First-principles data

Cd1 Hg3 Se6 Zn2 in P3m1 | PBEsol | heat of formation -0.39 eV/atom
cubic hafnium(IV) nitride in I-43d | r2SCAN | εs 40.9 [measured: Hf3N4 (amorphous): static permittivity = 30 (film, grown by atomic layer deposition)]
La2 Sc1 Y1 in Pmmm | rev-vdW-DF2 | density of states within about 0.2 eV of the Fermi energy 1.201 states/eV per atom | mean magnitude of the group velocity on the Fermi surface 3.006 10⁵ m/s
Ga2 In1 P3 in P6_3mc | PET-OMAD-S (machine-learned potential) | cell volume per atom 21.9 Å3/atom